Computed values

r2SCAN predicts that orthorhombic Ni$_4$Sc$_2$Si$_4$Zr [Immm] has a bulk modulus of 161 GPa.

r2SCAN gives cubic NiRh$_7$ [Fm$\bar{3}$m] an energy of formation of 0.02 eV/atom.

r2SCAN predicts that orthorhombic GaScY [Pnma] has a volume of 24.0 Å³/atom.

r2SCAN gives orthorhombic Ag$_4$In [Fdd2] an energy of formation of -0.03 eV/atom.

r2SCAN predicts that Ba4MgIn2 [R-3m] has a mean Bader charge (Ba) of 1.02 e, a mean Bader charge (Mg) of -0.38 e and a mean Bader charge (In) of -1.86 e.

r2SCAN predicts that tetragonal Ir$_3$Ti$_2$Zn [P4/mmm] has a plasma frequency of 4.82 eV, a rms Fermi velocity of 4.50 ×10⁵ m/s, a resistivity times mean free path of 11.0 ×10⁻¹⁶ Ω m², a lowest plasma frequency of 4.28 eV, a highest plasma frequency of 5.74 eV and a resistivity times mean free path along best axis of 7.47 ×10⁻¹⁶ Ω m².

r2SCAN predicts that orthorhombic Pd$_3$Rh$_2$V$_3$ [Immm] has a field gradient Vzz (Rh) of -1.52 ×10²¹ V/m² and a field gradient's asymmetry (Rh) of 0.38.

r2SCAN predicts that Sc8Ga2Al [Immm] has an electrons per atom (filled shells, Sc 3d) of 1.9, a band centre from the Fermi level (filled shells, Sc 3d) of -1.17 eV, an electrons per atom (filled shells, Ga 4s) of 1.3, a band centre from the Fermi level (filled shells, Ga 4s) of -6.58 eV, an electrons per atom (filled shells, Ga 4p) of 2.9 and a band centre from the Fermi level (filled shells, Ga 4p) of -2.02 eV.

r²SCAN+SOC gives Na4SrSb2 [R-3m] a valence spin splitting of 0.00 meV, a valence spin splitting coefficient α of 0.00 eV Å, a conduction spin splitting of 0.00 meV and a conduction spin splitting coefficient α of 0.00 eV Å.

r2SCAN predicts that cubic Hf$_3$Ni$_3$Sb$_4$ [I$\bar{4}$3d] has an energy of formation of -0.60 eV/atom.

r2SCAN gives CaLa2RhO6 [P21/c] a gap slope with pressure of -6.9 meV/GPa, a theoretical gap slope with log volume of 1.03 eV, a theoretical least direct gap slope with log volume of 1.06 eV, a log moment slope with log volume of 0.14 and a hydrostatic bulk modulus of 149 GPa.

r2SCAN predicts that monoclinic MgN$_4$Nb$_2$Sc [P2/m] has an interband ε2 (0.5 eV) of 21, an interband ε2 (0.75 eV) of 10, an interband ε2 (1 eV) of 5.2, an interband ε2 (1.25 eV) of 2.9, an interband ε2 (1.5 eV) of 1.9 and an interband ε2 (2 eV) of 2.1.

r2SCAN gives Fe2NiRh5 [I4/mmm] a net moment of 1.19 μB/atom.

r2SCAN predicts that monoclinic Au$_2$Bi$_3$Pd$_4$ [C2/m] has a resistivity times mean free path along worst axis of 26.6 ×10⁻¹⁶ Ω m².

r²SCAN+rVV10 gives tetragonal As$_4$Hg$_2$SiSn [I$\bar{4}$] a bulk over shear modulus of 2.21, a longitudinal sound speed of 3.87 km/s, a transverse sound speed of 2.06 km/s, a mean sound speed of 2.30 km/s, a Debye temperature of 231 K and a minimum lattice thermal conductivity of 0.51 W/(m K).

r²SCAN+rVV10 predicts that PdC4N2H6Br2 [P21/c] has a shear modulus of 3.8 GPa, a Young's modulus of 10.3 GPa, a Poisson ratio of 0.35, a density of 2.70 g/cm³, a hydrostatic bulk modulus of 11.3 GPa and a universal anisotropy index of 4.5.

r2SCAN predicts that cubic AuNiPdSn [F$\bar{4}$3m] has a mean Bader basin volume (Ni) of 12.3 Å³, a mean Bader basin volume (Pd) of 15.9 Å³, a mean Bader basin volume (Au) of 18.4 Å³ and a mean Bader basin volume (Sn) of 16.4 Å³.

r2SCAN predicts that Ca3Hf2TiAs6 [C2/m] has an electrons per atom (filled shells, Hf 5d) of 2.8, an electrons per atom (filled shells, Ti 3d) of 2.6, a band centre from the Fermi level (filled shells, Ti 3d) of -2.45 eV, an electrons per atom (filled shells, As 4s) of 1.7, a band centre from the Fermi level (filled shells, As 4s) of -10.67 eV and an electrons per atom (filled shells, As 4p) of 4.3.

HSE06 gives monoclinic Ba$_2$NbO$_6$Sr [P2$_1$/c] a sizes of the largest moments within atomic spheres (O) of 0.26 μB.

r2SCAN predicts that Ba3Au2 [R-3] has an energy of formation of -0.66 eV/atom.

r2SCAN gives rhombohedral AlAu$_4$ScZn$_2$ [R$\bar{3}$m] a states at the Fermi level of 0.34 per eV per atom.

r2SCAN gives rhombohedral Ca$_2$IrZn$_3$ [R$\bar{3}$m] a mean Bader charge (Ca) of 1.31 e, a mean Bader charge (Ir) of -1.59 e and a mean Bader charge (Zn) of -0.34 e.

r2SCAN predicts that SrCa2Ni9 [R-3m] has a quadrupole coupling size (Ca) of 0.282 MHz and a highest NQR line (Ca) of 0.060 MHz.

r²SCAN+rVV10 gives tetragonal Bi$_2$CdU [P4/mmm] a colour CIELAB (L*) of 78, a colour CIELAB (a*) of 3, a colour CIELAB (b*) of 3 and a colour CIELAB (C*) of 4.

r²SCAN+rVV10 gives tetragonal As$_3$Ba$_6$O$_2$ [I4/mmm] a states at the Fermi level of 0.60 per eV per atom.

r²SCAN+rVV10 gives monoclinic C$_{14}$H$_{12}$F$_2$O$_8$Zn [C2/c] an electrons per atom (filled shells, O 2p) of 4.8, a band centre from the valence band top (filled shells, O 2p) of -4.53 eV, an electrons per atom (filled shells, F 2p) of 5.3 and a band centre from the valence band top (filled shells, F 2p) of -5.81 eV.

r2SCAN gives hexagonal CP$_2$Ti$_6$ [P$\bar{6}$2m] an interband ε2 (0.5 eV) of 48, an interband ε2 (0.75 eV) of 49, an interband ε2 (1 eV) of 37, an interband ε2 (1.25 eV) of 41, an interband ε2 (1.5 eV) of 36 and an interband ε2 (2 eV) of 30.

r²SCAN+rVV10 gives rhombohedral As$_2$GdTh [R$\bar{3}$m] a mean Bader charge (Gd) of 1.64 e, a mean Bader charge (Th) of 1.89 e and a mean Bader charge (As) of -1.77 e.

r2SCAN predicts that orthorhombic AsCu$_2$O$_5$ [Cmcm] has an electrons per atom (filled shells, O 2p) of 5.0 and a band centre from the valence band top (filled shells, O 2p) of -3.71 eV.

r²SCAN+U predicts that Zn2Y (BaFe$_6$O$_{11}$Zn) has an electron mass (in the ab plane) of 1.8 m_e.

r2SCAN gives SrMgRu2O8 [P-3m1] a shear modulus of 18.1 GPa, a Young's modulus of 49.2 GPa, a Poisson ratio of 0.36, a density of 3.87 g/cm³, a hydrostatic bulk modulus of 59.2 GPa and a universal anisotropy index of 0.92.

r2SCAN gives tetragonal AlRh$_3$Sc$_4$ [P4/mmm] a quadrupole coupling size (Al) of 0.531 MHz and a highest NQR line (Al) of 0.159 MHz.